DFT results

At the LAK on r²SCAN geometries level, an In atom (bonded to 6 O; 3.94 Å from the defect) at an O vacancy (charge +2; the missing O was bonded to 2 Ga and 1 Zn; nearest metals Ga at 2.1 Å, Ga at 2.7 Å, Zn at 2.7 Å, Ga at 3.4 Å and Zn at 3.9 Å) in amorphous InGaZnO4 (cooled at 270 K/ps) (remark: such values missed their lab check, which had only other elements; a learned potential made the glass) shows a ¹¹⁵In quadrupolar coupling constant C_Q of 241 MHz.
At the HSE06 on r²SCAN geometries level, an In atom (bonded to 5 O; 3.99 Å from the defect) (the lower in coupling of 2 such) at an O vacancy (charge 0; the missing O was bonded to 4 In; nearest metals In at 2.0 Å, In at 2.0 Å, In at 2.4 Å, In at 2.7 Å and In at 4.0 Å) in amorphous In2O3 (remark: such values missed their lab check, which had only other elements; a learned potential made the glass; it may ionize in a larger cell) shows a ¹¹⁵In quadrupolar coupling constant C_Q of -191 MHz.
According to HSE06 on r²SCAN geometries, an In atom (bonded to 5 O; 3.83 Å from the defect) at an O vacancy holding two H (charge 0; as two H on metals; the missing O was bonded to 3 In; nearest metals In at 1.7 Å, In at 2.3 Å, In at 2.3 Å, In at 3.1 Å and In at 3.6 Å) in amorphous InGaZnO_x (In/Ga/Zn molar ratio 10/1/1) (remark: such values missed their lab check, which had only other elements; a learned potential made the glass) has a ¹¹⁵In quadrupolar coupling constant C_Q of -298 MHz.
At the LAK on r²SCAN geometries level, an In atom (bonded to 5 O; 3.87 Å from the defect) at an O vacancy (charge 0; the missing O was bonded to 2 In, 1 Ga and 1 Zn; nearest metals In at 1.7 Å, Zn at 1.9 Å, In at 2.5 Å, Ga at 2.6 Å and Zn at 3.5 Å) in amorphous InGaZnO_x (In/Ga/Zn molar ratio 4/2/3) (remark: such values missed their lab check, which had only other elements; a learned potential made the glass; it may ionize in a larger cell) shows a ¹¹⁵In quadrupolar coupling constant C_Q of -258 MHz.
At the LAK on r²SCAN geometries level, an In atom (bonded to 6 O; 3.04 Å from the defect) at interstitial H (charge -1; as H on metal; nearest metals Zn at 1.6 Å, In at 1.8 Å, In at 3.0 Å, Ga at 3.2 Å and In at 3.2 Å) in amorphous InGaZnO_x (In/Ga/Zn molar ratio 4/1/1) (remark: such values missed their lab check, which had only other elements; a learned potential made the glass; usually not the lowest form at this charge) shows a ¹¹⁵In quadrupolar coupling constant C_Q of 108 MHz.
According to LAK on r²SCAN geometries, an In atom (bonded to 6 O; 3.95 Å from the defect) at an O vacancy holding one H (charge +1; as H on metal; the missing O was bonded to 2 In, 1 Ga and 1 Zn; nearest metals In at 2.0 Å, In at 2.2 Å, Ga at 2.3 Å, Zn at 2.9 Å and Ga at 3.3 Å) in amorphous InGaZnO_x (In/Ga/Zn molar ratio 3/1/2) (remark: such values missed their lab check, which had only other elements; a learned potential made the glass) has a ¹¹⁵In quadrupolar coupling constant C_Q of 232 MHz.
At the LAK on r²SCAN geometries level, an In atom (bonded to 6 O; 2.99 Å from the defect) at an O vacancy holding two H (charge 0; as two H on metals; the missing O was bonded to 3 In; nearest metals In at 1.9 Å, In at 2.1 Å, In at 2.1 Å, In at 3.7 Å and In at 3.7 Å) in a-In-Ga-O (cation ratio In:Ga = 3:1) (remark: such values missed their lab check, which had only other elements; a learned potential made the glass) shows a ¹¹⁵In quadrupolar coupling constant C_Q of 182 MHz.
At the HSE06 on r²SCAN geometries level, an In atom (bonded to 5 O at 2.11 to 2.27 Å) in a-In-Zn-O (cation ratio In:Zn = 1:3) (defect-free, quenched sample 4) (remark: such values missed their lab check, which had only other elements; a learned potential made the glass) shows a ¹¹⁵In quadrupolar coupling constant C_Q of 259 MHz.
According to HSE06 on r²SCAN geometries, an In atom (bonded to 6 O; to 5 O without the defect; 3.37 Å from the defect) at an O vacancy (charge 0; the missing O was bonded to 3 In and 1 Ga; nearest metals Ga at 1.6 Å, In at 1.8 Å, In at 2.4 Å, In at 2.7 Å and In at 3.4 Å) in amorphous In-Ga-Zn oxide (In:Ga:Zn = 3:1:1) (remark: such values missed their lab check, which had only other elements; a learned potential made the glass) has a ¹¹⁵In quadrupolar coupling constant C_Q of 214 MHz.
At the HSE06 on r²SCAN geometries level, an In atom (with a share of the trapped electrons; neighbours O at 2.16, 2.21, 2.22 and 2.34 Å; nearest metal In at 2.83 Å; 3.59 Å from the defect) at interstitial H (charge -1; as a hydroxyl; nearest metals Zn at 2.3 Å, In at 2.6 Å, In at 2.7 Å, In at 3.0 Å and In at 3.0 Å) in amorphous In-Ga-Zn oxide (In:Ga:Zn = 2:1:1) (remark: such values missed their lab check, which had only other elements; a learned potential made the glass; it may ionize in a larger cell; metals trap two of the electrons, and in HSE06 such forms are almost never as stable as charge +1) shows a ¹¹⁵In quadrupolar coupling constant C_Q of -238 MHz and an asymmetry η_Q of the quadrupole coupling tensor of 0.53.
At the HSE06 on r²SCAN geometries level, an In atom (bonded to 6 O at 2.05 to 2.43 Å) in amorphous InGaZnO_x (In/Ga/Zn molar ratio 5/1/6) (defect-free, quenched sample 2) (remark: such values missed their lab check, which had only other elements; a learned potential made the glass) shows a ¹¹⁵In quadrupolar coupling constant C_Q of -253 MHz.
At the HSE06 on r²SCAN geometries level, an In atom (bonded to 6 O; 2.16 Å from the defect) at an O vacancy (charge +2; the missing O was bonded to 4 In; nearest metals In at 2.2 Å, In at 2.4 Å, In at 2.4 Å, In at 2.4 Å and Zn at 3.6 Å) in amorphous In-Ga-Zn oxide (In:Ga:Zn = 5:1:3) (remark: such values missed their lab check, which had only other elements; a learned potential made the glass) shows a ¹¹⁵In quadrupolar coupling constant C_Q of 191 MHz.
At the LAK on r²SCAN geometries level, an In atom (bonded to 5 O; to 6 O without the defect; 2.47 Å from the defect) at an O vacancy (charge +2; the missing O was bonded to 3 In; nearest metals In at 2.3 Å, In at 2.5 Å, In at 2.7 Å, Ga at 3.3 Å and Ga at 3.9 Å) in amorphous InGaZnO_x (In/Ga/Zn molar ratio 1/2/1) (remark: such values missed their lab check, which had only other elements; a learned potential made the glass) shows a ¹¹⁵In quadrupolar coupling constant C_Q of -327 MHz.
At the LAK on r²SCAN geometries level, an In atom (bonded to 6 O; to 5 O without the defect; 2.55 Å from the defect) at interstitial H (charge -1; as a hydroxyl; nearest metals Zn at 2.3 Å, Zn at 2.4 Å, In at 2.5 Å, Zn at 2.8 Å and Zn at 3.1 Å) in amorphous InGaZnO_x (In/Ga/Zn molar ratio 1/1/2) (remark: such values missed their lab check, which had only other elements; a learned potential made the glass; metals trap two of the electrons, and in HSE06 such forms are almost never as stable as charge +1) shows a ¹¹⁵In quadrupolar coupling constant C_Q of -127 MHz.
According to LAK on r²SCAN geometries, an In atom (bonded to 6 O at 2.11 to 2.29 Å) in amorphous InGaZnO_x (In/Ga/Zn molar ratio 2/2/1) (defect-free, quenched sample 7) (remark: such values missed their lab check, which had only other elements; a learned potential made the glass) has a ¹¹⁵In quadrupolar coupling constant C_Q of -184 MHz.